We ran r2SCAN+D3(BJ) on AsSeBr (space group P2_1/m) and found that its mean atomic volume is 26.6 Å3/atom. We ran DFT-HSE06 on Al2NbHf3(10-10) (space group P-3m1) (film 8.3 angstroms in thickness) (remark: doubtful: it includes the strain energy of another functional's geometry) and found that its surface energy per unit area is 2.23 J m-2. We ran DFT-HSE06 on IrLi6KO6 (space group R-3m) and found that its maximum spin magnetic moment on a single atom is 1.258 Bohr magnetons. When layered perovskite distrontium ruthenate (space group I4/mmm) is calculated with DFT-r2SCAN, the E_f is -2.33 eV per atom. When Au_Ti in anti-CdI2-type dititanium oxide (x_Au = 12.5%) is calculated with PBEsol+DMFT, the largest long-lived d-shell local moment in the paramagnetic state is 0.218 Bohr magnetons and the max. instantaneous d moment is 1.589 Bohr magnetons. We ran DFT-HSE06 on SnIrSe(1 1 0) (space group P2_1/c) (film 8.6 angstroms in thickness) and found that its calculated VBM–CBM gap is 0.00 eV. We ran DFT (LDA) on Br_B (3-fold site) in Ti3B4 (space group Immm) (x_Br = 12.5%) and found that its density of states within about 0.4 eV of the Fermi energy is 0.328 states/eV per atom. We ran DFT-HSE06 on Al_Zn (3-fold site) in WZn2MgO6 (space group R3) (substituted fraction x = 1/8) and found that its calculated largest spacing between adjacent energy levels near the Fermi level is 3.571 eV, its calculated E_LUMO − E_HOMO is 0.258 eV, its total spin magnetic moment of the cell is 1 Bohr magnetons and its maximum spin magnetic moment on a single atom is 0.176 Bohr magnetons. When a (110) film of Ti6C5 (with a thickness of about 9 Å) is calculated with DFT-PBEsol, the lattice parameter along the a axis is 5.261 Å, the cell parameter along the b axis is 5.271 Å, the average nearest-neighbor distance ⟨dNN⟩ is 2.020 Å and the thickness between the outermost atoms is 7.734 Å. When WC-type ZrSe (space group P-6m2) is calculated with DFT-HSE06, the density of states within about 0.2 eV of the Fermi energy is 0.075 states/eV per atom. We ran optB88-vdW on Au2Ni3CoMn2N (space group Fmm2) and found that its density of states within about 0.4 eV of the Fermi energy is 0.743 states/eV per atom, its spin polarization near EF is -16.04 % and its maximum spin magnetic moment on a single atom is 3.104 Bohr magnetons. When SrRbSb (space group P4/nmm) is calculated with PET-OMat-S+D3(BJ) (machine-learned potential), the mean atomic volume is 44.2 Å3/atom. We ran DFT (LDA) on neutral In_P (site 4 of 4) in In7P4As2Sb (space group Cm) (pure-element reservoirs, 42-atom supercell) (remark: doubtful: it includes the strain energy of another functional's geometry) and found that its E_f is 1.74 eV. We ran DFT-r2SCAN on a neutral Y-on-Rh antisite (site 1 of 3) in Y6RuRh5 (space group Cmmm) (36-atom cell, from the pure elements) and found that its E_f is 3.08 eV. When Ga4NiTi5(1 1 0) (space group P4/mmm) (film 3.9 angstroms in thickness) is calculated with DFT-r2SCAN, the net spin moment is 0.53 μB/atom. When 4H-barium ruthenate is calculated with BEEF-vdW, the density of states within about 0.4 eV of the Fermi energy is 0.625 states/eV per atom.